DFT results

Formula & Case & Theory & Remark & Result \\
\hline
an adlayer of CH3O on Al/Sc-terminated Al3Sc(111) & 1.16 nm² cell & rev-vdW-DF2 & not checked against measurements; the surface itself rearranges; at best metastable in rev-vdW-DF2; may be far too high, as forms that rebuild the surface were set aside & ΔE$_f$ per adsorbate at θ = 12.1 nm⁻² (ref. CH$_4$(g), H$_2$O(g), H$_2$(g)) 0.22 eV \\
adlayer of TiCp on N/Ti-terminated TiN(100) & 1.34 nm² cell & r²SCAN+rVV10//rev-vdW-DF2 & not checked against measurements; at best metastable in rev-vdW-DF2 & average formation energy per adsorbate at a coverage of 4.5 nm⁻², relative to bulk Ti and gas-phase CH$_4$ and H$_2$ 5.19 eV \\
layer of adsorbed CN on Si-terminated hexagonal MoSi$_2$(10-11) & 1.07 nm² cell & r²SCAN+rVV10//rev-vdW-DF2 & not checked against measurements; the surface itself rearranges; at best metastable in rev-vdW-DF2; may be too high, as it was run without spin; may be far too high, as forms that rebuild the surface were set aside & ΔE$_f$ per adsorbate at θ = 13.1 nm⁻² (ref. CH$_4$(g), NH$_3$(g), H$_2$(g)) 2.95 eV; ΔE$_f$ per adsorbate at θ = 15.0 nm⁻² (ref. CH$_4$(g), NH$_3$(g), H$_2$(g)) 3.39 eV \\
Mo(321) slab with a N(CH$_3$)$_2$ adsorbate layer & 1.11 nm² cell & RPBE//rev-vdW-DF2 & a forced packing, past saturation & ΔE$_f$ per adsorbate at θ = 7.2 nm⁻² (ref. CH$_4$(g), NH$_3$(g), H$_2$(g)) 3.19 eV; ΔE$_f$ per adsorbate at θ = 8.1 nm⁻² (ref. CH$_4$(g), NH$_3$(g), H$_2$(g)) 3.82 eV \\
an adlayer of CH3C on Si-terminated ZrSi2(021) (axes c < a < b) & 0.92 nm² cell & rev-vdW-DF2 & not checked against measurements & average formation energy per adsorbed species at 1.1 per square nanometre, relative to CH$_4$ and H$_2$ in the gas phase 1.46 eV; average formation energy per adsorbed species at 2.2 per square nanometre, relative to CH$_4$ and H$_2$ in the gas phase 1.46 eV; average formation energy per adsorbed species at 3.3 per square nanometre, relative to CH$_4$ and H$_2$ in the gas phase 1.46 eV; average formation energy per adsorbed species at 4.4 per square nanometre, relative to CH$_4$ and H$_2$ in the gas phase 1.61 eV; average formation energy per adsorbed species at 5.5 per square nanometre, relative to CH$_4$ and H$_2$ in the gas phase 1.74 eV; average formation energy per adsorbed species at 6.6 per square nanometre, relative to CH$_4$ and H$_2$ in the gas phase 1.84 eV \\
adsorbed layer of I atoms on Pt(111) & 1.29 nm² cell & r²SCAN+rVV10//rev-vdW-DF2 & - & ΔE$_f$ per adsorbate at 0.8 nm^-2 vs. I2(g), mean -2.21 eV; ΔE$_f$ per adsorbate at 1.6 nm^-2 vs. I2(g), mean -2.13 eV; ΔE$_f$ per adsorbate at 2.3 nm^-2 vs. I2(g), mean -2.07 eV; ΔE$_f$ per adsorbate at 3.1 nm^-2 vs. I2(g), mean -2.00 eV; ΔE$_f$ per adsorbate at 3.9 nm^-2 vs. I2(g), mean -1.92 eV; ΔE$_f$ per adsorbate at 4.7 nm^-2 vs. I2(g), mean -1.83 eV \\
Al/Ru-terminated RuAl(110) with additional Al adatoms on top & 1.01 nm² cell & rev-vdW-DF2 & not checked against measurements; at best metastable in rev-vdW-DF2 & adsorbate formation energy averaged over the layer, 13.8 nm⁻², taking Al(s) as the zero of energy for Al -0.69 eV \\
W(110) slab with an Al(CH$_3$) adsorbate layer & 1.14 nm² cell & rev-vdW-DF2 & not checked against measurements & average formation energy per adsorbate at a coverage of 0.9 nm⁻², relative to bulk Al and gas-phase CH$_4$ and H$_2$ -0.79 eV; average formation energy per adsorbate at a coverage of 5.3 nm⁻², relative to bulk Al and gas-phase CH$_4$ and H$_2$ -0.98 eV; average formation energy per adsorbate at a coverage of 7.0 nm⁻², relative to bulk Al and gas-phase CH$_4$ and H$_2$ -1.00 eV; average formation energy per adsorbate at a coverage of 8.8 nm⁻², relative to bulk Al and gas-phase CH$_4$ and H$_2$ -0.95 eV; average formation energy per adsorbate at a coverage of 10.5 nm⁻², relative to bulk Al and gas-phase CH$_4$ and H$_2$ -0.74 eV \\
adlayer of atomic N on Si-terminated IrSi(011) (axes b < a < c) & 1.57 nm² cell & rev-vdW-DF2 & not checked against measurements; the surface itself rearranges; the thin slab's top layer has slid & ΔE$_f$ per adsorbate at 10.8 nm^-2 vs. N$_2$(g), mean 0.65 eV \\
atomic Ti adlayer on Si-terminated C54-TiSi$_2$(111) & 1.36 nm² cell & RPBE//rev-vdW-DF2 & not checked against measurements; the surface itself rearranges; lies above a mixture of thinner and denser layers in rev-vdW-DF2; the program warned about an electronic state; may be far too high, as forms that rebuild the surface were set aside & adsorbate formation energy averaged over the layer, 5.9 nm⁻², taking Ti(s) as the zero of energy for Ti -0.12 eV \\
N(CH$_3$)$_2$ adlayer on Si-terminated NbSi$_2$(10-12) & 1.53 nm² cell & optB88-vdW//rev-vdW-DF2 & not checked against measurements; the surface itself rearranges; a forced packing, past saturation & ΔE$_f$ per adsorbate at θ = 6.5 nm⁻² (ref. CH$_4$(g), NH$_3$(g), H$_2$(g)) 1.69 eV; ΔE$_f$ per adsorbate at θ = 7.2 nm⁻² (ref. CH$_4$(g), NH$_3$(g), H$_2$(g)) 2.10 eV \\
layer of F adatoms on the N-terminated ε-TaN(10-11) surface & 1.12 nm² cell & rev-vdW-DF2 & not checked against measurements; the surface itself rearranges; at best metastable in rev-vdW-DF2; may be far too high, as forms that rebuild the surface were set aside & ΔE$_f$ per adsorbate at 19.7 nm^-2 vs. F$_2$(g), mean -3.34 eV \\
C-covered Mo$_5$Si$_3$(110) surface with Si termination (atomic C adlayer) & 1.01 nm² cell & RPBE//rev-vdW-DF2 & not checked against measurements; the surface itself rearranges & average formation energy per adsorbed species at 8.0 per square nanometre, relative to CH$_4$ and H$_2$ in the gas phase 2.62 eV; average formation energy per adsorbed species at 9.9 per square nanometre, relative to CH$_4$ and H$_2$ in the gas phase 2.65 eV; average formation energy per adsorbed species at 11.9 per square nanometre, relative to CH$_4$ and H$_2$ in the gas phase 2.75 eV; average formation energy per adsorbed species at 12.9 per square nanometre, relative to CH$_4$ and H$_2$ in the gas phase 2.80 eV \\
an adlayer of NH on Ir(211) & 1.09 nm² cell & rev-vdW-DF2 & - & average formation energy per adsorbed species at 14.6 per square nanometre, relative to NH$_3$ and H$_2$ in the gas phase 0.67 eV; average formation energy per adsorbed species at 16.4 per square nanometre, relative to NH$_3$ and H$_2$ in the gas phase 0.78 eV \\
an adlayer of Me-amd on Ru(10-11) & 1.59 nm² cell, Me-amd: N,N'-dimethylacetamidinate & rev-vdW-DF2 & not checked against measurements; a forced packing, past saturation & ΔE$_f$ per adsorbate at θ = 4.4 nm⁻² (ref. CH$_4$(g), NH$_3$(g), H$_2$(g)) 3.60 eV \\
an adlayer of atomic Al on Ni(111) & 0.85 nm² cell & rev-vdW-DF2 & not checked against measurements; at best metastable in rev-vdW-DF2; lies above a mixture of thinner and denser layers in rev-vdW-DF2 & adsorbate formation energy averaged over the layer, 16.5 nm⁻², taking Al(s) as the zero of energy for Al -0.57 eV \\
adlayer of iPr-amd on Co(0001) & 1.33 nm² cell, iPr-amd: N,N'-diisopropylacetamidinate & optB88-vdW//rev-vdW-DF2 & not checked against measurements; at best metastable in rev-vdW-DF2; a forced packing, past saturation; the program warned about an electronic state & ΔE$_f$ per adsorbate at θ = 3.0 nm⁻² (ref. CH$_4$(g), NH$_3$(g), H$_2$(g)) 7.37 eV \\
an adlayer of atomic O on Sc/Si-terminated ScSi(010) (axes c < a < b) & 1.16 nm² cell & r²SCAN+rVV10//rev-vdW-DF2 & not checked against measurements; the surface itself rearranges; lies above a mixture of thinner and denser layers in rev-vdW-DF2; the program warned about an electronic state & ΔE$_f$ per adsorbate at 2.6 nm^-2 vs. O$_2$(g), mean -4.22 eV; ΔE$_f$ per adsorbate at 9.5 nm^-2 vs. O$_2$(g), mean -4.35 eV; ΔE$_f$ per adsorbate at 12.0 nm^-2 vs. O$_2$(g), mean -4.42 eV \\
NH adsorbed on Al-terminated θ-CuAl$_2$(001) & 1.46 nm² cell & rev-vdW-DF2 & not checked against measurements & average formation energy per adsorbed species at 0.7 per square nanometre, relative to NH$_3$ and H$_2$ in the gas phase -1.33 eV; average formation energy per adsorbed species at 2.7 per square nanometre, relative to NH$_3$ and H$_2$ in the gas phase -1.49 eV; average formation energy per adsorbed species at 5.5 per square nanometre, relative to NH$_3$ and H$_2$ in the gas phase -1.51 eV \\
an adlayer of OH on Si-terminated PtSi(011) (axes b < a < c) & 1.58 nm² cell & optB88-vdW//rev-vdW-DF2 & not checked against measurements; the surface itself rearranges; lies above a mixture of thinner and denser layers in rev-vdW-DF2 & average formation energy per adsorbed species at 7.6 per square nanometre, relative to H$_2$O and H$_2$ in the gas phase -1.22 eV; average formation energy per adsorbed species at 10.1 per square nanometre, relative to H$_2$O and H$_2$ in the gas phase -1.08 eV \\
atomic C adlayer on Al/Rh-terminated RhAl(110) & 1.01 nm² cell & optB88-vdW//rev-vdW-DF2 & not checked against measurements; the surface itself rearranges; may be far too high, as forms that rebuild the surface were set aside & average formation energy per adsorbed species at 9.9 per square nanometre, relative to CH$_4$ and H$_2$ in the gas phase 3.33 eV \\
atomic C adlayer on Al/Ni-terminated NiAl(110) & 0.94 nm² cell & optB88-vdW//rev-vdW-DF2 & not checked against measurements; the surface itself rearranges & average formation energy per adsorbed species at 6.4 per square nanometre, relative to CH$_4$ and H$_2$ in the gas phase 2.66 eV; average formation energy per adsorbed species at 8.5 per square nanometre, relative to CH$_4$ and H$_2$ in the gas phase 2.76 eV \\
an adlayer of atomic Br on Si-terminated TaSi2(10-12) & 1.53 nm² cell & rev-vdW-DF2 & not checked against measurements; the surface itself rearranges; may be far too high, as forms that rebuild the surface were set aside & ΔE$_f$ per adsorbate at 9.8 nm^-2 vs. Br$_2$(g), mean -1.43 eV; ΔE$_f$ per adsorbate at 10.5 nm^-2 vs. Br$_2$(g), mean -1.36 eV \\
atomic Cl adlayer on Si-terminated tetragonal WSi$_2$(112) & 1.24 nm² cell & rev-vdW-DF2 & not checked against measurements; the surface itself rearranges; lies above a mixture of thinner and denser layers in rev-vdW-DF2; may be far too high, as forms that rebuild the surface were set aside & ΔE$_f$ per adsorbate at 11.3 nm^-2 vs. Cl$_2$(g), mean -1.60 eV \\